We ran optB88-vdW on tetragonal Co4AgAl5 (space group P4/mmm) (remark: doubtful) and found that its density of states within about 0.2 eV of the Fermi energy is 0.507 states/eV per atom.